Task: estimate the DFT (r2SCAN) result for amorphous Hf65Mg18Ta17 oxide (remark: a learned potential made the glass).
Answer: static dielectric constant 18.0

Task: estimate the DFT (r2SCAN) result for a-(HfO2)0.48(BaO)0.4(TiO2)0.12 (remark: a learned potential made the glass).
Answer: static dielectric constant 15.7